Compound, Symmetry, System, Method, Result
Rh3Pt (0001) surface, P63/mmc, t_film = 6.6 Å, HSE, calculated band-gap energy 0.0 eV
Zr2TiC2 (010) surface, C2/m, t_film = 4.7 Å, GGA-PBEsol, electron work function 3.6 eV